Compound	Symmetry	Functional	Result
Mg$_{2}$Ge$_{3}$O$_{8}$	No. 212	HSE06	computed smallest direct gap 5.45 eV; computed band gap including spin-orbit coupling 5.40 eV; mass density 4.68 g/cc; energy relative to competing phases 37 meV/atom
Ti$_{5}$NbC$_{3}$	No. 12	r2SCAN	mean atomic volume 13.4 Å³/atom
LaPd$_{7}$Cu$_{5}$	No. 44	r2SCAN	bulk elastic modulus 151 GPa
LiYSiO$_{4}$	No. 14	HSE06	computed band gap 6.97 eV